At the r2SCAN level, monoclinic F7SnTa in P2_1/m shows a volume of 13.7 Å³/atom.
According to r2SCAN, monoclinic dysprosium oxide in C2/m has a highest polar longitudinal frequency of 632 cm-1.